Computed values

formula & symmetry & case & theory & remark & formation energy [eV] \\
\hline
monoclinic Ge$_2$La$_3$Pt$_4$ & C2/m & neutral La vacancy (site 2 of 2), relative to the pure elements, supercell of 27 atoms & r2SCAN & doubtful: it includes the strain energy of another functional's geometry & 4.6 \\
Pb2Sn4Se5Te & P3m1 & neutral Se vacancy (site 4 of 5), 36-atom cell, from the pure elements & r2SCAN & doubtful: the cells may differ in a second way, such as a distortion that only some of them made, so their differences needn't come from the stated change & 2.3 \\
orthorhombic Sb$_2$SeTe$_2$ & Pnma & neutral native Se interstitial, relative to the pure elements, supercell of 40 atoms & LDA & doubtful: it includes the strain energy of another functional's geometry & 0.4 \\
rhombohedral Ag$_3$K$_2$RbSb$_2$ & R$\bar{3}$m & neutral Rb vacancy, relative to the pure elements, supercell of 32 atoms & PET-OMat-S (machine-learned potential) & - & 1.2 \\
trigonal Al$_2$C$_4$Ta$_3$Zr$_3$ & P3m1 & neutral Al antisite on the Zr site (site 3 of 3), relative to the pure elements, supercell of 36 atoms & PBEsol & - & 3.5 \\
monoclinic rubidium copper trichloride & C2/c & neutral Cu vacancy (site 1 of 2), relative to the pure elements, supercell of 40 atoms & LDA & doubtful: it includes the strain energy of another functional's geometry & 1.6 \\
tetragonal Ni$_3$PtSb$_4$Sr$_2$ & P$\bar{4}$m2 & neutral Ni vacancy (4-fold site), relative to the pure elements, supercell of 30 atoms & WC & doubtful: it includes the strain energy of another functional's geometry & -0.2 \\
Sn2S3Te & - & neutral S vacancy (site 1 of 2) in a sheet, 36-atom cell, from the pure elements & r2SCAN+SOC & doubtful: it includes the strain energy of another functional's geometry & 1.6 \\
LiZn2GaSe4 & I-42m & neutral Ga-on-Zn antisite, 40-atom cell, from the pure elements & r2SCAN+D4 & doubtful: it includes the strain energy of another functional's geometry & 1.6 \\
monoclinic S$_3$Se$_2$TeZn$_6$ & Cm & neutral native Te interstitial, relative to the pure elements, supercell of 36 atoms & r2SCAN & - & 3.4 \\
trigonal Al$_6$RhZn$_2$ & P31m & neutral Al vacancy (4-fold site), relative to the pure elements, supercell of 27 atoms & OFR2 & doubtful: it includes the strain energy of another functional's geometry & 1.1 \\
monoclinic Li$_2$S$_4$ThTl$_2$ & C2/m & neutral Li antisite on the Th site, relative to the pure elements, supercell of 36 atoms & r2SCAN & - & 7.9 \\
HfS$_9$SeSn$_4$ & - & neutral Se antisite on the S site (site 3 of 9) in a sheet, relative to the pure elements, supercell of 30 atoms & r2SCAN+SOC & doubtful: it includes the strain energy of another functional's geometry & 0.2 \\
monoclinic CdCl$_2$OPb & P2$_1$/c & neutral Cd antisite on the Pb site, relative to the pure elements, supercell of 40 atoms & HSE06 & - & 1.0 \\
NbMo3Al2C2 & P3m1 & neutral C vacancy (next to 6 Mo), 32-atom cell, from the pure elements & LDA & doubtful: it includes the strain energy of another functional's geometry & 0.7 \\
ZrTa2 & Fd-3m & neutral Zr-on-Ta antisite, 24-atom cell, Zr-rich & r2SCAN+SOC & - & 0.8 \\
tetragonal CFe$_2$Ga$_2$Y & P4/mmm & neutral C antisite on the Ga site, relative to the pure elements, supercell of 24 atoms & r2SCAN & doubtful: the cells may be in different spin or electronic states, so their differences needn't come from the stated change & 1.3 \\
NbMn8Ru3 & P3m1 & neutral Mn vacancy (site 1 of 4), 36-atom cell, from the pure elements & r2SCAN+rVV10 & doubtful: the reference from which the result counts may be unsound & 2.2 \\
MoRuCoAl9 & P1 & neutral Mo-on-Al antisite (site 3 of 5), 36-atom cell, from the pure elements & PET-OMat-S (machine-learned potential) & - & 0.8 \\
tetragonal NaO$_2$Rb$_5$Te & P4/mmm & neutral Te vacancy, relative to the pure elements, supercell of 36 atoms & PBEsol & - & 3.2 \\
monoclinic MgO$_8$Zn$_7$ & C2 & neutral O vacancy (site 2 of 4), relative to the pure elements, supercell of 32 atoms & r2SCAN & - & 4.1 \\
SrCaU2O8 & P2/m & neutral O vacancy (site 3 of 4), 24-atom cell, from the pure elements & MACE-MPA-0 (machine-learned potential) & - & 1.9 \\
monoclinic HfO$_8$TiZr$_2$ & C2/m & neutral Ti antisite on the Zr site, relative to the pure elements, supercell of 36 atoms & WC & doubtful: it includes the strain energy of another functional's geometry & 1.0 \\
Ca3Sb2S4Te2 & C2/m & neutral H interstitial, 33-atom cell, from the pure elements & LDA & doubtful: it includes the strain energy of another functional's geometry & 1.3 \\
tetragonal GaLa$_2$Rh$_3$Si$_4$ & P$\bar{4}$m2 & neutral Si vacancy (site 2 of 3), relative to the pure elements, supercell of 30 atoms & PET-OMAD-S (machine-learned potential) & - & 1.6 \\
triclinic CaGa$_{11}$Pd & P$\bar{1}$ & neutral Ga vacancy (12-fold site), relative to the pure elements, supercell of 26 atoms & PBEsol & doubtful & 0.1 \\
monoclinic Al$_5$HfRh$_6$ & C2/m & neutral Al vacancy (site 2 of 3), relative to the pure elements, supercell of 36 atoms & PET-OMat-S (machine-learned potential) & - & 2.2 \\
Ge6C & R3m & neutral C interstitial, 42-atom cell, C-rich & PBEsol & - & 1.1 \\
NbW2MoCo8 & P-4m2 & neutral Co vacancy (site 2 of 2), 24-atom cell, from the pure elements & r2SCAN+rVV10 & doubtful: it includes the strain energy of another functional's geometry & 2.0 \\
tetragonal AlLa$_2$Pd$_3$Si$_4$ & P$\bar{4}$m2 & neutral Si vacancy (site 1 of 3), relative to the pure elements, supercell of 40 atoms & HSE06 & doubtful: it includes the strain energy of another functional's geometry & 1.4 \\
monoclinic LaNi$_2$Pt & C2/m & neutral La vacancy (20-fold site), relative to the pure elements, supercell of 36 atoms & r2SCAN+rVV10 & doubtful: it includes the strain energy of another functional's geometry & 2.7 \\
orthorhombic Mg$_3$O$_8$Sn$_2$Zn & Imm2 & neutral O vacancy (next to 2 Mg, 1 Sn and 1 Zn), relative to the pure elements, supercell of 28 atoms & r2SCAN & - & 4.9 \\